{"compound": "TiP2S6", "space_group": "Fdd2, No. 43", "system": "neutral interstitial titanium, supercell size: 36 atoms", "method": "GGA-PBEsol", "largest shift of a host atom [Å]": 0.576}
{"compound": "GeSi5", "space_group": "P3m1, No. 156", "system": "neutral interstitial silicon, supercell size: 24 atoms", "method": "GGA-PBE", "largest shift of a host atom [Å]": 0.156}
{"compound": "willemite-II trisilicon tetranitride", "space_group": "I-43d, No. 220", "system": "neutral hydrogen in an interstitial position, supercell size: 28 atoms", "method": "r²SCAN", "largest shift of a host atom [Å]": 0.086}
{"compound": "marcasite-type osmium diphosphide", "system": "neutral hydrogen in an interstitial position, supercell size: 24 atoms", "method": "GGA-PBE", "largest shift of a host atom [Å]": 0.116}
{"compound": "wolframite-type zinc tungsten oxide", "system": "neutral fluorine in an interstitial position, supercell size: 24 atoms", "method": "GGA-PBEsol", "largest shift of a host atom [Å]": 0.724}
{"compound": "Zn2Mn3O8", "space_group": "P63mc, No. 186", "system": "neutral interstitial zinc, supercell size: 26 atoms", "method": "GGA-PBEsol", "largest shift of a host atom [Å]": 0.142}
{"compound": "Li3Pb", "space_group": "Fm-3m, No. 225", "system": "neutral hydrogen in an interstitial position, supercell size: 32 atoms", "method": "GGA-PBEsol", "largest shift of a host atom [Å]": 0.158}
{"compound": "ScAlCTe", "space_group": "R3m, No. 160", "system": "neutral hydrogen in an interstitial position, supercell size: 28 atoms", "method": "GGA-PBEsol", "largest shift of a host atom [Å]": 0.171}
{"compound": "Ta4ZnSiC2", "space_group": "P-6m2", "system": "neutral Ta interstitial, 32-atom cell", "method": "GGA-PBEsol", "largest shift of a host atom [Å]": 1.856}
{"compound": "Hf2ZrTiO8", "space_group": "P-42m", "system": "neutral Ti interstitial, 24-atom cell", "method": "GGA-PBEsol", "largest shift of a host atom [Å]": 0.118}
{"compound": "Mo3TlTe3", "space_group": "P63/m, No. 176", "system": "neutral carbon in an interstitial position, supercell size: 28 atoms", "method": "GGA-PBEsol", "largest shift of a host atom [Å]": 0.135}
{"compound": "ordered Hf0.5Zr0.5N", "space_group": "P-3m1, No. 164", "system": "neutral interstitial nitrogen, supercell size: 32 atoms", "method": "GGA-PBEsol", "largest shift of a host atom [Å]": 0.656}